Calculated properties

HSE06 predicts that TmAgTe2 (P3m1) (remark: 4f levels left out) has a theoretical bandgap of 1.73 eV.

HSE06 predicts that Li2FeGaO4 (P2/m) has a theoretical bandgap of 3.08 eV.

r2SCAN gives Ca5Sn2 (Cccm) a theoretical bandgap of 0.00 eV.

r2SCAN+rVV10 predicts that Hg7Cd24AuTe32 (P-42m) has a theoretical bandgap of 0.00 eV.